| Compound | Space group | System | Theory | Remark | Result |
|---|---|---|---|---|---|
| Au3Ag3Al2 | No. 189 | Cu atom occupying an Au lattice site (CuAu), 1 in 9 | r2SCAN-L | - | density of states within about 0.4 eV of the Fermi energy 0.215 states/eV per atom |
| MnCo2Sn | No. 123 | Ge atom occupying a Sn lattice site (GeSn), 12.5% Ge | DFT (PBEsol) | - | density of states within about 0.4 eV of the Fermi energy 0.541 states/eV per atom; spin polarization ratio near the Fermi energy 33.01 %; M_tot per cell 40.01 μ_B; largest atomic spin magnetic moment 3.187 μ_B |
| Ta5Nb6Pd | Immm | neutral Nb vacancy (next to 1 Pd and 7 Ta), 24-atom cell | DFT (PBEsol) | doubtful: it relaxed to a cell whose proportions differ from the given one's by over 8% | density of states within about 0.4 eV of the Fermi energy 1.087 states/eV per atom |
| Ru2Co3Al5 | No. 123 | - | GAM | - | density of states within about 0.4 eV of the Fermi energy 0.605 states/eV per atom |
| TaIr | No. 51 | Nb atom occupying a Ta lattice site (NbTa) (site 2 of 2), 8.33% Nb | optB88-vdW | - | density of states within about 0.4 eV of the Fermi energy 0.777 states/eV per atom |
| Zr5Si3 | No. 69 | Al atom occupying a Si lattice site (AlSi) (9-fold site), 1 in 12 | r2SCAN+D3(BJ)-ATM+SOC | - | density of states within about 0.4 eV of the Fermi energy 0.888 states/eV per atom |
| La6ZnIn5 | Cmmm | - | AM05 | - | density of states within about 0.4 eV of the Fermi energy 0.788 states/eV per atom |
| TaNb3N4 | No. 44 | Bi atom occupying a Nb lattice site (BiNb) (site 1 of 2), 8.33% Bi | DFT (PBEsol) | - | density of states within about 0.4 eV of the Fermi energy 0.157 states/eV per atom |
| Ti5MoC4Si2 | No. 156 | neutral Ti-on-Mo antisite defect (TiMo), 48-atom cell | HSE03 | - | density of states within about 0.4 eV of the Fermi energy 0.270 states/eV per atom |
| Zr4FeGa | P4/mcc | neutral C interstitial, 24-atom cell | r2SCAN+rVV10 | - | density of states within about 0.4 eV of the Fermi energy 1.027 states/eV per atom |
| MgMnPt2 | No. 123 | Mo atom occupying a Mn lattice site (MoMn), 1 in 8 | r2SCAN meta-GGA | not the ground state | density of states within about 0.4 eV of the Fermi energy 0.353 states/eV per atom; spin polarization ratio near the Fermi energy 10.86 %; M_tot per cell 33.36 μ_B; largest atomic spin magnetic moment 4.130 μ_B |
| Fe2Ni3Cu | P4/mmm | - | DFT (PBEsol) | - | density of states within about 0.4 eV of the Fermi energy 0.921 states/eV per atom; spin polarization ratio near the Fermi energy -28.00 %; largest atomic spin magnetic moment 2.517 μ_B |
| Ti3TaN | No. 221 | - | DFT (PBEsol) | - | density of states within about 0.4 eV of the Fermi energy 0.648 states/eV per atom |
| GaAlAs2 | Cm | neutral As-on-Ga antisite, 40-atom cell | HISS | - | density of states within about 0.4 eV of the Fermi energy 0.265 states/eV per atom |
| Mg3Al13 | No. 38 | - | r2SCAN meta-GGA | - | density of states within about 0.4 eV of the Fermi energy 0.325 states/eV per atom |
| Zr4ZnInC2 | No. 187 | Ga atom occupying a Zn lattice site (GaZn), 1 in 4 | r2SCAN meta-GGA | - | density of states within about 0.4 eV of the Fermi energy 0.488 states/eV per atom |
| CrAu6In | No. 123 | neutral Au-on-In antisite defect (AuIn), 32-atom cell | r2SCAN+rVV10 | not the ground state | density of states within about 0.4 eV of the Fermi energy 0.354 states/eV per atom; spin polarization ratio near the Fermi energy 2.81 %; M_tot per cell 17.1 μ_B; largest atomic spin magnetic moment 3.976 μ_B |
| Ca2Ir2GeSi | No. 99 | neutral missing Ir atom (VIr), 24-atom cell | HSE12s | - | density of states within about 0.4 eV of the Fermi energy 0.410 states/eV per atom |
| Y6AsSb5 | No. 12 | - | DFT-LDA | - | density of states within about 0.4 eV of the Fermi energy 0.171 states/eV per atom |
| Sr5Ge3 | I4/mcm | In substituting for Ge (8-fold site), 1 in 12 | rev-vdW-DF2 | - | density of states within about 0.4 eV of the Fermi energy 0.638 states/eV per atom |
| Sc3Zn7Ga2 | No. 12 | Ge atom occupying a Ga lattice site (GeGa), 1 in 6 | HSE06 hybrid DFT | - | density of states within about 0.4 eV of the Fermi energy 0.469 states/eV per atom |
| Rh2NiAl3 | No. 123 | neutral missing Ni atom (VNi), 24-atom cell | MS0 | - | density of states within about 0.4 eV of the Fermi energy 0.307 states/eV per atom |
| Ta3Sn | Pm-3n | Sb substituting for Sn, 1 in 16 | r2SCAN meta-GGA | - | density of states within about 0.4 eV of the Fermi energy 0.893 states/eV per atom |
| cubic Laves phase NbCr2 | - | - | v2-sregTM | - | density of states within about 0.4 eV of the Fermi energy 1.099 states/eV per atom |
| HfPtZn | No. 189 | vanadium atom occupying a Hf lattice site, 16.7% V | DFT (PBEsol) | - | density of states within about 0.4 eV of the Fermi energy 0.594 states/eV per atom; spin polarization ratio near the Fermi energy 2.09 %; M_tot per cell 1.859 μ_B; largest atomic spin magnetic moment 1.566 μ_B |
| Pd5SnTe2 | - | sheet | rev-vdW-DF2 | - | density of states within about 0.4 eV of the Fermi energy 0.460 states/eV per atom |
| Sc4Pt3Ag | No. 166 | - | r2SCAN meta-GGA | - | density of states within about 0.4 eV of the Fermi energy 0.629 states/eV per atom |
| La2CuGa4Al3 | P-4m2 | - | DFT (PBEsol) | doubtful: the average over energy may be far from the value at the Fermi level itself, and can even change the other way | density of states within about 0.4 eV of the Fermi energy 0.318 states/eV per atom |
| Ag6InGa8 | R-3 | neutral Ga vacancy (9-fold site), 30-atom cell | r2SCAN+D3(BJ) | - | density of states within about 0.4 eV of the Fermi energy 0.287 states/eV per atom |
| Ti2NAs | No. 194 | neutral missing N atom (VN), 32-atom cell | DFT (PBEsol) | - | density of states within about 0.4 eV of the Fermi energy 0.508 states/eV per atom |
| Fe2Co3Pd | No. 156 | Ni atom occupying a Co lattice site (NiCo) (site 3 of 3), 16.7% Ni | r2SCAN meta-GGA | - | density of states within about 0.4 eV of the Fermi energy 0.835 states/eV per atom; spin polarization ratio near the Fermi energy -67.48 %; M_tot per cell 21.48 μ_B; largest atomic spin magnetic moment 2.909 μ_B |
| Nb11ReAl4 | No. 9 | far pair | DFT (PBEsol) | - | density of states within about 0.4 eV of the Fermi energy 1.109 states/eV per atom |